Simulation summary

crystal  symmetry  theory  result
orthorhombic ordered MoS0.5Te1.5  Imm2, no. 44  r2SCAN+rVV10  calculated minimum direct band gap 0.727 eV
trigonal CdBeSSe  P3m1, no. 156  MACE-MPA-0 (machine-learned potential)  G_VRH 22.85 GPa; VRH Young's modulus 60.58 GPa; elastic modulus C11 72.29 GPa; elastic modulus C12 38.64 GPa; elastic modulus C13 45.18 GPa; elastic modulus C33 147.2 GPa